Calculated properties

Calculations on γ-InSe in R3m with PET-OMAD-S+D3(BJ) (machine-learned potential) yield a lowest optical phonon at the zone centre (negative if imaginary) of 30.57 cm⁻¹.
With GFN1-xTB (tight binding), we obtain for a 2D sheet of MoWSe₄ a lowest optical phonon at the zone centre (negative if imaginary) of 88.27 cm⁻¹.